Ba3(AsO4)2 (barium arsenate) (space group R-3m, #166), (10-11) facet, a half layer of Ba termination above Ba and O; DFT-r2SCAN; filled surface-state position with respect to the VB maximum: 0.22 eV; tensile surface stress τ averaged over in-plane directions: 0.6 N/m
Na4Fe2O5 (space group P2_1/c, #14), (001) facet, 2 Na termination above 2 O; r²SCAN+U; m_loc of the uppermost Fe sites: 3.63 μB
WO(SO4)2 (space group P21/c), (100) surface, ending in O over O; r²SCAN+rVV10; surface energy σ: 0.1 J/m2
Ca4Nb2O9 (space group P21/c), neutral Ca vacancy, site 4e at 0.38 0.02 0.07, Ca-rich; DFT-r2SCAN; Δμ_tot: 0.0 μB
HgCd3S4 (space group P-43m, #215), chromium substituting for cadmium; r²SCAN+rVV10 with HSE06 band edges; luminescence band width at 300 K for capture of a hole by the defect with charge 0: 0.31 eV
SrTe3O8 (space group P4_2/m, #84); r²SCAN with HSE06 band edges; p-type doping limit above the VBM: 1.12 eV; n-type doping limit below the CBM: 1.61 eV
Y0.5Mn0.5CoGe (space group Pnma, #62), random substitutional alloy; DFT-r2SCAN; volume per atom: 16 Å3/atom
Ga3AlO6 (space group R-3), Ga vacancy, site 6c at 0 0 0.32; r²SCAN with HSE06 band edges; no. of unpaired e⁻ (charge -2): 1; no. of unpaired e⁻ (charge -3): 0.00